First-principles data

Task: estimate the r²SCAN result for an O vacancy with added 2 F near the interface of amorphous SiO2 on amorphous InGaZnO4 (model 2) (0.4 Å into the amorphous SiO2 from interface 1) (remark: one site in one model; includes a wider rearrangement of the stack; not checked against measurements).
Answer: reaction energy for defect passivation using F2 molecules as source or sink of atoms, Fermi level at the middle of the amorphous InGaZnO4 band gap (exothermic negative) -8.20 eV and passivation reaction energy using 2 HF as the source and giving off H2 (negative for exothermic), with E_F at mid-gap of amorphous InGaZnO4 -2.56 eV